First-principles data

Formula & Symmetry & Functional & Result \\
\hline
rhombohedral Li$_{2}$RbAsI$_{6}$ & R$\bar{3}$ & r²SCAN+rVV10 & zz component of the I electric-field-gradient tensor in its principal axis system 42.7 ×10²¹ V/m²; η of the EFG at I 0.07; I quadrupolar coupling magnitude 710 MHz; I NQR frequency ν$_{NQR}$ (highest line) 213 MHz \\
Co(H2SeO3)2Cl2·2H2O & P21/c & r²SCAN+U+rVV10 & zz component of the Co electric-field-gradient tensor in its principal axis system -11.3 ×10²¹ V/m²; η of the EFG at Co 0.60; Co quadrupolar coupling magnitude 115 MHz; Co NQR frequency ν$_{NQR}$ (highest line) 23.7 MHz; zz component of the Se electric-field-gradient tensor in its principal axis system -35.5 ×10²¹ V/m²; η of the EFG at Se 0.24 \\
orthorhombic RbMgScF$_6$ & Imma & DFT (r2SCAN) & zz component of the Rb electric-field-gradient tensor in its principal axis system -2.23 ×10²¹ V/m²; η of the EFG at Rb 0.50; Rb quadrupolar coupling magnitude 7.19 MHz; Rb NQR frequency ν$_{NQR}$ (highest line) 3.74 MHz; zz component of the Mg electric-field-gradient tensor in its principal axis system -1.57 ×10²¹ V/m²; η of the EFG at Mg 0.07 \\
tetragonal LaNiRhP$_2$ & P4/nmm & DFT (r2SCAN) & zz component of the La electric-field-gradient tensor in its principal axis system -2.37 ×10²¹ V/m²; η of the EFG at La 0.00; La quadrupolar coupling magnitude 11.8 MHz; La NQR frequency ν$_{NQR}$ (highest line) 2.53 MHz; zz component of the Ni electric-field-gradient tensor in its principal axis system 0.28 ×10²¹ V/m²; η of the EFG at Ni 0.00 \\
monoclinic Cu$_2$HgSnTeSe$_3$ & Cm & r²SCAN+rVV10 & zz component of the Te electric-field-gradient tensor in its principal axis system 36.0 ×10²¹ V/m²; η of the EFG at Te 0.85 \\
monoclinic SrSn$_2$GeBr$_8$ & P2/m & r²SCAN+rVV10 & zz component of the Sr electric-field-gradient tensor in its principal axis system -2.12 ×10²¹ V/m²; η of the EFG at Sr 0.85; Sr quadrupolar coupling magnitude 15.7 MHz; Sr NQR frequency ν$_{NQR}$ (highest line) 2.45 MHz; zz component of the Sn electric-field-gradient tensor in its principal axis system -1.43 ×10²¹ V/m²; η of the EFG at Sn 0.36 \\
rhombohedral Rb$_2$KCrI$_6$ & R-3 & r²SCAN+U+rVV10 & zz component of the Rb electric-field-gradient tensor in its principal axis system 1.77 ×10²¹ V/m²; η of the EFG at Rb 0.00; Rb quadrupolar coupling magnitude 5.70 MHz; Rb NQR frequency ν$_{NQR}$ (highest line) 2.85 MHz; zz component of the K electric-field-gradient tensor in its principal axis system 0.73 ×10²¹ V/m²; η of the EFG at K 0.00 \\
monoclinic BaSe$_3$ & Pc & r²SCAN+rVV10 & zz component of the Ba electric-field-gradient tensor in its principal axis system -5.13 ×10²¹ V/m²; η of the EFG at Ba 0.68; Ba quadrupolar coupling magnitude 29.3 MHz; Ba NQR frequency ν$_{NQR}$ (highest line) 15.7 MHz \\
triclinic C$_{11}$H$_7$ClO$_3$ & P-1 & r²SCAN+rVV10 & zz component of the Cl electric-field-gradient tensor in its principal axis system 34.8 ×10²¹ V/m²; η of the EFG at Cl 0.12; Cl quadrupolar coupling magnitude 68.8 MHz; Cl NQR frequency ν$_{NQR}$ (highest line) 34.5 MHz \\
tetragonal MgRuBi & I4/mmm & DFT (r2SCAN) & zz component of the Mg electric-field-gradient tensor in its principal axis system 0.20 ×10²¹ V/m²; η of the EFG at Mg 0.00; Mg quadrupolar coupling magnitude 0.961 MHz; Mg NQR frequency ν$_{NQR}$ (highest line) 0.288 MHz; zz component of the Ru electric-field-gradient tensor in its principal axis system -5.01 ×10²¹ V/m²; η of the EFG at Ru 0.18 \\
monoclinic Rb$_3$Y$_2$PuSe$_6$ & C2/m & r²SCAN+rVV10 & zz component of the Y electric-field-gradient tensor in its principal axis system 1.41 ×10²¹ V/m²; η of the EFG at Y 0.02 \\
orthorhombic La$_3$PdN & Pnma & DFT (r2SCAN) & zz component of the N electric-field-gradient tensor in its principal axis system -0.33 ×10²¹ V/m²; η of the EFG at N 0.43; N quadrupolar coupling magnitude 0.161 MHz; N NQR frequency ν$_{NQR}$ (highest line) 0.138 MHz \\
K5BrCl4 & R-3m & r²SCAN+rVV10 & zz component of the Br electric-field-gradient tensor in its principal axis system 1.96 ×10²¹ V/m²; η of the EFG at Br 0.00; Br quadrupolar coupling magnitude 14.6 MHz; Br NQR frequency ν$_{NQR}$ (highest line) 7.32 MHz \\
triclinic LiCrV(PO$_4$)$_2$(OH)$_2$ & P1 & r²SCAN+U & zz component of the Li electric-field-gradient tensor in its principal axis system 0.164 ×10²¹ V/m²; η of the EFG at Li 0.52; Li quadrupolar coupling magnitude 0.159 MHz; Li NQR frequency ν$_{NQR}$ (highest line) 0.083 MHz; zz component of the Cr electric-field-gradient tensor in its principal axis system -0.58 ×10²¹ V/m²; η of the EFG at Cr 0.87 \\
tetragonal NaPb$_2$LaS$_4$ & I4/mmm & r²SCAN+rVV10 & zz component of the Na electric-field-gradient tensor in its principal axis system 0.46 ×10²¹ V/m²; η of the EFG at Na 0.00; Na quadrupolar coupling magnitude 1.17 MHz; Na NQR frequency ν$_{NQR}$ (highest line) 0.583 MHz; zz component of the Pb electric-field-gradient tensor in its principal axis system 1.45 ×10²¹ V/m²; η of the EFG at Pb 0.00 \\
trigonal La$_2$Fe$_3$ & P-3m1 & r²SCAN+rVV10 & zz component of the La electric-field-gradient tensor in its principal axis system 6.81 ×10²¹ V/m²; η of the EFG at La 0.00; La quadrupolar coupling magnitude 33.9 MHz; La NQR frequency ν$_{NQR}$ (highest line) 7.27 MHz \\